Computed values

Calculations on the reaction PH3(g) → PH2* + H* (dissociative adsorption) at the two atoms of one dimer (bare Si and bare Si) on biaxially strained (+1.5%) clean Si(001)-(2×1) (2.44 nm² slab cell) with r2SCAN+rVV10 (remark: this method missed its lab check on barriers) yield an activation barrier (from the adsorbed state) of 0.68 eV, a transition-state energy (relative to the separated reactants) of -0.62 eV and a reverse barrier of 1.80 eV. With B2GP-PLYP-D3(BJ)//ωB97X-D3(BJ), we obtain for the gas-phase ion-pair formation e⁻ + Ge(SiMe3)Cl3 → GeCl3⁻ + SiMe3⁺ + e⁻ (remark: not checked against measurements) a thermochemical threshold energy at 0 K of 5.83 eV. With ωB97M-V//ωB97X-D3(BJ), we obtain for the unimolecular decomposition of TiHF(g) to TiF(g) and H(g) (remark: not checked against measurements) a bond dissociation energy at 0 K of 2.85 eV. Calculations on gaseous Ru(dmbd)(CO)2 (name: dicarbonyl(2,3-dimethylbutadiene)ruthenium) with ωB97X-D3(BJ) yield a Hirshfeld charge on the Ru atom of 0.30 e, a Hirshfeld charge on the 2,3-dimethylbutadiene ligand of -0.13 e and a Hirshfeld charge on each carbonyl ligand of -0.09 e.